DFT results

Calculations on In substituting for Sn (next to 2 S and 4 Se) in Pb4Sn2S3Se3 (P1) (1 in 4) with r2SCAN (remark: doubtful: it includes the strain energy of another functional's geometry) yield a substitution energy of 0.01 eV.
With rVV10, we obtain for Cl substituting for Br in AuSe6Br2 (P-1) (1 in 6) a substitution energy of -0.03 eV.
With r2SCAN, we obtain for an I-for-Te substitution in tetragonal AgAl₃As₂Te₂ (P-4m2) (1 of 8 replaced) (remark: doubtful) a substitution energy of 1.21 eV.
With rVV10, we obtain for an Al-for-Sn substitution in trigonal Hf₂SnSSe₅ (P3m1) (1 of 4 replaced) a substitution energy of -0.65 eV.
With r2SCAN+D3(BJ), we obtain for a Zn-for-In substitution in trigonal In₂Bi₂Te₅ (P-3m1) (1 of 8 replaced) a substitution energy of 0.11 eV.
With r2SCAN, we obtain for a Sb-for-Te substitution in tetragonal Be₂CuGaTe₄ (I-42m) (1 of 16 replaced) a substitution energy of 1.22 eV.
With PBEsol, we obtain for a N-for-O substitution (site 3 of 3) in monoclinic KFeTi₂O₆ (C2/c) (1 of 24 replaced) (remark: not the ground state) a substitution energy of 4.13 eV.
Calculations on a Hf-for-Y substitution in orthorhombic CaY₂O₄ (Cmcm) (1 of 8 replaced) with PBEsol yield a substitution energy of 0.91 eV.
Calculations on a Pt-for-Ni substitution in trigonal ScNi₂B (P3₂12) (1 of 18 replaced) with MACE-MPA-0+D3(BJ) (machine-learned potential) yield a substitution energy of -0.77 eV.
Calculations on a Zn-for-Al substitution (site 3 of 4) in trigonal GaAl₂N₂As (P3m1) (1 of 16 replaced) with MACE-MPA-0 (machine-learned potential) yield a substitution energy of 2.07 eV.
Calculations on a Co-for-Rh substitution in orthorhombic NbRhAs₂ (Pnma) (1 of 8 replaced) with PBEsol yield a substitution energy of 0.49 eV.
With HSE06, we obtain for a Sb-for-Bi substitution in monoclinic bismuth orthoborate (P2₁/c) (1 of 8 replaced) a substitution energy of 0.08 eV.
With PBEsol, we obtain for Fe substituting for Ru in Mo2RuAl5 (P4/mmm) (1 in 4) a substitution energy of -0.42 eV.
Calculations on a Sb-for-As substitution in trigonal Al₄P₃As (P3m1) (1 of 4 replaced) with WC (remark: doubtful: it includes the strain energy of another functional's geometry) yield a substitution energy of 1.14 eV.
With r2SCAN, we obtain for a Pb-for-Al substitution (site 1 of 2) in monoclinic monocalcium aluminate (P2₁/m) (1 of 8 replaced) a substitution energy of 8.30 eV.
With r2SCAN+rVV10, we obtain for a Cu-for-Pt substitution in PtCoO₂ delafossite (1 of 7 replaced) a substitution energy of 0.14 eV.